Calculated properties

Task: estimate the mBJ+SOC result for KAt (F-43m).
Answer: theoretical Eg^dir 4.604 eV

Task: estimate the DFT-r2SCAN result for lead hafnate (P4mm, #99) (remark: doubtful).
Answer: mass density 10.19 g/cm3, avg. NN distance rNN 2.138 angstrom, cell length c 4.183 angstrom and mean distance between the hafnium site and the 6 closest atoms 2.077 angstrom

Task: estimate the DFT-r2SCAN result for CaSb2VO6 (R3, #146).
Answer: net spin moment 0.10 Bohr magnetons per atom

Q: What does DFT-PBEsol give for ordered Mg0.25Zn0.75Po (P-43m, #215)?
A: The K0 is 39 GPa.

Q: What does DFT-HSE06 give for Sn2HgSeTe2 (I4/mmm, #139)?
A: The atomic volume is 29.7 Å^3/atom.

Task: estimate the MACE-MPA-0 (machine-learned potential) result for ordered BeSn0.5Ge0.5Sb2 (I-4, #82).
Answer: GH 24.69 GPa, E_VRH 64.96 GPa, C11 78.22 GPa, C12 46.77 GPa, C13 48.29 GPa and C33 85.45 GPa

Task: estimate the rev-vdW-DF2 result for AlB3N4 (Cm, #8).
Answer: vt (polycrystal) 5.425 km s⁻¹ and Debye temperature derived from elastic moduli 884.0 K

Task: estimate the rSCAN result for MgHg2SSe2 (P3m1, #156) (on the lattice of MgCd2SSe2).
Answer: electronic DOS in a window of about ±0.2 eV centered on the Fermi energy 0.331 states/eV per atom

Q: What does PET-OMat-S (machine-learned potential) give for Ag2AuIn4 (C2/m, #12)?
A: The K0 is 42 GPa.

Task: estimate the DFT-r2SCAN result for CrPt7 (I4/mmm) (+3% uniaxial strain along [001]).
Answer: lattice parameter a 3.878 angstrom, cell length c 16.19 angstrom, mass density 19.34 g/cm3, avg. NN distance rNN 2.743 angstrom, smallest first-neighbour distance of chromium 2.742 angstrom and distance from Cr to its farthest first-shell neighbor 2.756 angstrom

Task: estimate the DFT-r2SCAN result for MgZr8 (P6/mmm, #191).
Answer: heat of formation 0.02 eV atom⁻¹

Q: What does PBEsol+U give for CeY2In3 (P4/mmm, #123)?
A: The atomic volume is 25.6 Å^3/atom.